Computed values

At the DFT (r2SCAN) level, Ba$_4$Ga$_4$Al (space group P4$_2$/n) shows a resistivity × MFP, worst axis of 405 ×10⁻¹⁶ Ω m².
According to r2SCAN+rVV10 and r2SCAN, Cd$_2$Zn$_2$Te$_3$Se (space group C2) has an effective mass of the hole polaron of 0.41 mₑ.